1. isolated neutral Be–Ag atom pair, lowest electronic state found, head-on collision, vs. center-of-mass energy: scalar-relativistic ωB97M-V (remark: not checked against measurements) turning-point distance for a collision energy of 1000 eV 0.3603 Å, turning-point distance for a collision energy of 3000 eV 0.2233 Å
2. an isolated pair of neutral Cu and As atoms, lowest electronic state found, head-on collision, by centre-of-mass energy: scalar-relativistic ωB97M-V (remark: not checked against measurements) turning-point distance for a collision energy of 1000 eV 0.568 Å, turning-point distance for a collision energy of 3000 eV 0.3961 Å
3. an isolated pair of neutral Sc and Ir atoms, lowest electronic state found, head-on collision, by centre-of-mass energy: scalar-relativistic r2SCAN (remark: not checked against measurements; lacks spin-orbit coupling, which matters here) turning-point distance for a collision energy of 1 eV 1.556 Å, turning-point distance for a collision energy of 3 eV 1.517 Å, turning-point distance for a collision energy of 10 eV 1.419 Å, turning-point distance for a collision energy of 30 eV 1.270 Å, turning-point distance for a collision energy of 100 eV 1.055 Å
4. isolated neutral Ga–Rb atom pair, lowest electronic state found, head-on collision, vs. center-of-mass energy: scalar-relativistic MP2 (remark: not checked against measurements) turning-point distance for a collision energy of 1 eV 2.362 Å, turning-point distance for a collision energy of 3 eV 2.076 Å, turning-point distance for a collision energy of 10 eV 1.710 Å, turning-point distance for a collision energy of 30 eV 1.391 Å, turning-point distance for a collision energy of 100 eV 1.073 Å, turning-point distance for a collision energy of 300 eV 0.823 Å
5. isolated neutral S–Fe atom pair, lowest electronic state found, head-on collision, vs. center-of-mass energy: scalar-relativistic MP2 (remark: not checked against measurements) turning-point distance for a collision energy of 1 eV 1.553 Å, turning-point distance for a collision energy of 3 eV 1.481 Å, turning-point distance for a collision energy of 100 eV 0.880 Å, turning-point distance for a collision energy of 300 eV 0.686 Å, turning-point distance for a collision energy of 1000 eV 0.4676 Å, turning-point distance for a collision energy of 3000 eV 0.3116 Å
6. an isolated pair of neutral B and Ag atoms, lowest electronic state found, head-on collision, by centre-of-mass energy: scalar-relativistic CCSD(T) (remark: not checked against measurements) turning-point distance for a collision energy of 1 eV 1.515 Å, turning-point distance for a collision energy of 3 eV 1.418 Å, turning-point distance for a collision energy of 10 eV 1.235 Å, turning-point distance for a collision energy of 30 eV 1.025 Å, turning-point distance for a collision energy of 100 eV 0.797 Å, turning-point distance for a collision energy of 300 eV 0.597 Å
7. isolated neutral Be–Pt atom pair, lowest electronic state found, head-on collision, vs. center-of-mass energy: scalar-relativistic MP2 (remark: not checked against measurements) turning-point distance for a collision energy of 300 eV 0.587 Å, turning-point distance for a collision energy of 1000 eV 0.3933 Å, turning-point distance for a collision energy of 3000 eV 0.2521 Å
8. an isolated pair of neutral Ni and Cs atoms, lowest electronic state found, head-on collision, by centre-of-mass energy: scalar-relativistic ωB97M-V (remark: not checked against measurements) turning-point distance for a collision energy of 1 eV 1.945 Å, turning-point distance for a collision energy of 3 eV 1.785 Å, turning-point distance for a collision energy of 10 eV 1.573 Å, turning-point distance for a collision energy of 30 eV 1.348 Å, turning-point distance for a collision energy of 100 eV 1.090 Å, turning-point distance for a collision energy of 300 eV 0.869 Å
9. isolated neutral S–Te atom pair, lowest electronic state found, head-on collision, vs. center-of-mass energy: scalar-relativistic PBE0 (remark: not checked against measurements) turning-point distance for a collision energy of 1000 eV 0.580 Å
10. an isolated pair of neutral Ru and Ag atoms, lowest electronic state found, head-on collision, by centre-of-mass energy: scalar-relativistic PBE0 (remark: not checked against measurements) turning-point distance for a collision energy of 1 eV 2.031 Å, turning-point distance for a collision energy of 3 eV 1.908 Å, turning-point distance for a collision energy of 10 eV 1.692 Å, turning-point distance for a collision energy of 30 eV 1.442 Å, turning-point distance for a collision energy of 100 eV 1.163 Å, turning-point distance for a collision energy of 300 eV 0.923 Å
11. isolated neutral Ne–Pd atom pair, lowest electronic state found, head-on collision, vs. center-of-mass energy: scalar-relativistic LDA (remark: not checked against measurements) turning-point distance for a collision energy of 1 eV 1.825 Å, turning-point distance for a collision energy of 3 eV 1.630 Å, turning-point distance for a collision energy of 10 eV 1.400 Å, turning-point distance for a collision energy of 30 eV 1.178 Å, turning-point distance for a collision energy of 100 eV 0.923 Å, turning-point distance for a collision energy of 300 eV 0.694 Å
12. an isolated pair of neutral V and Cs atoms, lowest electronic state found, head-on collision, by centre-of-mass energy: scalar-relativistic PBE0 (remark: not checked against measurements) turning-point distance for a collision energy of 1000 eV 0.616 Å, turning-point distance for a collision energy of 3000 eV 0.4368 Å
13. isolated neutral Co–Sb atom pair, lowest electronic state found, head-on collision, vs. center-of-mass energy: scalar-relativistic Hartree-Fock (remark: not checked against measurements) turning-point distance for a collision energy of 3000 eV 0.4465 Å
14. isolated neutral O–As atom pair, lowest electronic state found, head-on collision, vs. center-of-mass energy: scalar-relativistic PBE0 (remark: not checked against measurements) turning-point distance for a collision energy of 1 eV 1.276 Å, turning-point distance for a collision energy of 3 eV 1.239 Å, turning-point distance for a collision energy of 10 eV 1.150 Å, turning-point distance for a collision energy of 30 eV 1.015 Å, turning-point distance for a collision energy of 100 eV 0.818 Å, turning-point distance for a collision energy of 300 eV 0.603 Å
15. isolated neutral Mo–Pd atom pair, lowest electronic state found, head-on collision, vs. center-of-mass energy: scalar-relativistic LDA (remark: not checked against measurements) turning-point distance for a collision energy of 1 eV 1.787 Å, turning-point distance for a collision energy of 3 eV 1.712 Å, turning-point distance for a collision energy of 10 eV 1.560 Å, turning-point distance for a collision energy of 30 eV 1.367 Å, turning-point distance for a collision energy of 100 eV 1.130 Å, turning-point distance for a collision energy of 300 eV 0.911 Å
16. isolated neutral Kr–Cd atom pair, lowest electronic state found, head-on collision, vs. center-of-mass energy: scalar-relativistic CCSD(T) (remark: not checked against measurements) turning-point distance for a collision energy of 1 eV 2.572 Å, turning-point distance for a collision energy of 3 eV 2.187 Å, turning-point distance for a collision energy of 10 eV 1.801 Å, turning-point distance for a collision energy of 30 eV 1.484 Å, turning-point distance for a collision energy of 100 eV 1.167 Å, turning-point distance for a collision energy of 300 eV 0.918 Å